Task: estimate the r2SCAN+U and HSE06 result for mullite-type YMn2O5.
Answer: static ε_r 14

Q: What does r2SCAN+rVV10 give for monoclinic Cd2Br3F (space group C2/m) (T = 300 K)?
A: The median mean free path (MFP) of heat-conducting phonons is 12 nm, the median v_g (heat carriers) is 1.4 km s⁻¹ and the median lifetime of heat-carrying phonons is 7.7 ps.

Task: estimate the HSE06 result for the In 3d5/2 core level of InOF (space group Fddd).
Answer: binding energy relative to the valence band maximum 439.57 eV

Task: estimate the r2SCAN+U result for NiCoFeO4 (space group Imma) (at 600 K).
Answer: κ_L 17 W/(m K), lattice thermal conductivity without isotope scattering 17 W/(m K), lattice thermal conductivity κ_L for 100 nm grains 9.9 W/(m K), thermal diffusivity α (lattice only) 4.3 mm²/s, constant-volume volumetric heat capacity ρc_v 3.87 MJ/(m³ K) and heat-capacity-weighted anharmonic phonon linewidth as a percentage of frequency 1.4

Q: What does r2SCAN+rVV10 give for spinel Y2CdSe4 (space group Fd-3m) (at 300 K)?
A: The 100 × F_cubic/F_harmonic at classical thermal displacements is 21, the % of heat-carrying phonon scattering from 4ph processes is 12 and the wave-like tunneling share of κ_L in percent is 5.

Q: What does r2SCAN give for In2GeS4 (space group Pnma)?
A: The vibrational free energy F_vib at T = 50 K is 34 meV/atom, the vibrational free energy F_vib at T = 100 K is 29 meV/atom, the vibrational free energy F_vib at T = 200 K is 10 meV/atom, the vibrational free energy F_vib at T = 298 K is -19 meV/atom, the vibrational free energy F_vib at T = 600 K is -151 meV/atom and the vibrational free energy F_vib at T = 1000 K is -386 meV/atom.

Q: What does r2SCAN+U give for orthorhombic MgMnO3 (space group Pnma) (T = 600 K)?
A: The κ_L is 3.9 W/(m K), the lattice thermal conductivity without isotope scattering is 3.9 W/(m K), the lattice thermal conductivity κ_L for 100 nm grains is 3.4 W/(m K), the thermal diffusivity α (lattice only) is 0.94 mm²/s, the constant-volume volumetric heat capacity ρc_v is 4.16 MJ/(m³ K) and the heat-capacity-weighted anharmonic phonon linewidth as a percentage of frequency is 5.1.

Q: What does r2SCAN give for orthorhombic SrCuScS3 (space group Cmcm) (T = 300 K)?
A: The cutoff frequency for 50% of the phonon heat transport in 100 nm grains is 86 cm⁻¹ and the cutoff frequency for 90% of the phonon heat transport in 100 nm grains is 200 cm⁻¹.

Q: What does r2SCAN give for monoclinic AgGeTaO5 (space group C2/c) (remark: without LO-TO splitting)?
A: The highest optical phonon frequency at Γ is 942 cm⁻¹.

Q: What does r2SCAN give for tetragonal Cs3MgH5 (space group I4/mcm)?
A: The mean Cs on-site force constant is 23 N/m, the mean Mg on-site force constant is 133 N/m and the mean H on-site force constant is 36 N/m.

Q: What does PBEsol give for tetragonal FeCo5Ga4 (space group P4/mmm)?
A: The ρ_a(300 K) is 12 μΩ·cm and the c-axis resistivity at room temperature is 18 μΩ·cm.

Q: What does r2SCAN give for rhombohedral Cu3TaSe3S (space group R3m) (remark: signs depend on the cell's orientation)?
A: The r22 (ionic) is 0.09 pm/V, the r33 (ionic) is -0.16 pm/V, the r51 (ionic) is 0.04 pm/V and the r13 (ionic) is 0.12 pm/V.

Task: estimate the r2SCAN result for triclinic KSb2(PO4)(SO4)2 (space group P-1).
Answer: electron polaron coupling constant α 7.59 and average ħω_LO 47 meV

Q: What does HSE06 + SOC give for orthorhombic Sr3GeO (space group Imma)?
A: The Seebeck tensor component S_aa at room temperature without doping is -2 μV/K, the Seebeck tensor component S_aa at 600 K without doping is -46 μV/K, the Seebeck tensor component S_aa at 900 K without doping is -40 μV/K, the Seebeck coefficient along b at zero doping and T = 300 K is -192 μV/K, the Seebeck coefficient along b at zero doping and T = 600 K is 16 μV/K and the Seebeck coefficient along b at zero doping and T = 900 K is 42 μV/K.

Task: estimate the r2SCAN+U result for V5O12 (space group C2).
Answer: vibrational free energy F_vib at T = 50 K 76 meV/atom, vibrational free energy F_vib at T = 100 K 74 meV/atom, vibrational free energy F_vib at T = 200 K 64 meV/atom, vibrational free energy F_vib at T = 298 K 47 meV/atom, vibrational free energy F_vib at T = 600 K -40 meV/atom and vibrational free energy F_vib at T = 1000 K -208 meV/atom

Task: estimate the r2SCAN result for CaB6O10 (space group P21/c) (at 600 K).
Answer: phonon frequency below which 50% of the heat is carried 65 cm⁻¹ and phonon frequency below which 90% of the heat is carried 662 cm⁻¹

Q: What does r2SCAN give for monoclinic Na3Sr2TaO6 (space group C2/m) (T = 300 K)?
A: The phonon frequency below which 50% of the heat is carried is 48 cm⁻¹ and the phonon frequency below which 90% of the heat is carried is 146 cm⁻¹.

Task: estimate the r2SCAN result for Ti2Ni2AlSb (space group I-42d) (at 300 K).
Answer: κ_L 13 W/(m K), lattice thermal conductivity without isotope scattering 13 W/(m K), lattice thermal conductivity κ_L for 100 nm grains 6.8 W/(m K), thermal diffusivity α (lattice only) 5.6 mm²/s, constant-volume volumetric heat capacity ρc_v 2.30 MJ/(m³ K) and heat-capacity-weighted anharmonic phonon linewidth as a percentage of frequency 0.48

Q: What does r2SCAN + SOC give for tetragonal LiBeP (space group P4/nmm)?
A: The intrinsic electron or hole concentration at 900 K is 6.9e+15 cm⁻³.

Q: What does r2SCAN+rVV10 give for monoclinic hafnium tritelluride (HfTe3) (space group P21/m) (T = 600 K)?
A: The median group velocity v_g of the heat carriers in the direction of maximum thermal conductivity is 1.4 km s⁻¹ and the median heat-carrier lifetime in the most thermally conductive direction is 7.3 ps.

Task: estimate the r2SCAN and r2SCAN+rVV10 result for Ca3AsBr3 (space group Pm-3m).
Answer: optical permittivity ε_opt 4.57, lattice contribution to the static dielectric constant 5.05, refractive index (RI) 2.14, refractive index anisotropy (Δn) 0.000, below-gap reflectance 0.132 and α_el 26.5 Å³ per formula unit

Task: estimate the HSE06 + SOC result for mobile electrons in trigonal thallium(I) tungstate (Tl2WO4) (space group P-3m1).
Answer: Seebeck coefficient α for a doping density of 1e+18/cm³ at 900 K -746 μV/K, Seebeck coefficient α for a doping density of 1e+19/cm³ at 900 K -548 μV/K, Seebeck coefficient α for a doping density of 1e+20/cm³ at 900 K -349 μV/K and Seebeck coefficient α for a doping density of 1e+21/cm³ at 900 K -152 μV/K

Task: estimate the r2SCAN result for hexagonal yttrium scandate (YScO3) (space group P63/mmc) (remark: has imaginary modes).
Answer: most negative phonon frequency -88 cm⁻¹, upper limit of the phonon spectrum 696 cm⁻¹ and maximum ω_LO(Γ) 696 cm⁻¹

Q: What does r2SCAN give for monoclinic CuSi2P3 (space group Cc)?
A: The root-mean-square displacement of copper atoms along a at 298 K is 0.087 Å, the b-axis RMS displacement of Cu at 298 K is 0.089 Å, the root mean square atomic displacement (Cu, ∥ c, 298 K) is 0.089 Å, the root-mean-square displacement of silicon atoms along a at 298 K is 0.075 Å, the b-axis RMS displacement of Si at 298 K is 0.075 Å and the root mean square atomic displacement (Si, ∥ c, 298 K) is 0.076 Å.